Crystal	Symmetry	System	Theory	Calculated band gap Eg [eV]
V2RhPd2	I4/mmm, no. 139	(110) face, film thickness 5.7 Å	r2SCAN+SOC	0.00
Ta4Nb5Rh	P4/mmm	(101) surface, 9.6 Å film	HISS	0.00
Ti6MoCu	I4/mmm, no. 139	(100) face, film thickness 8.6 Å	hybrid DFT (HSE06)	0.00
InRhO3 perovskite	-	(001) face, film thickness 10.5 Å	hybrid DFT (HSE06)	2.02
La4SnSe3	I4/mmm, no. 139	(100) face, film thickness 15.4 Å	r2SCAN+SOC	0.00
Ta3Ni4	I4/mmm, no. 139	(100) face, film thickness 7.8 Å	DFT (r2SCAN)	0.00
beta-SrHN	-	(010) face, film thickness 9.7 Å	DFT-PBEsol	1.17
Li3Ba2NbN4	C2/c, no. 15	-	HISS+SOC	3.87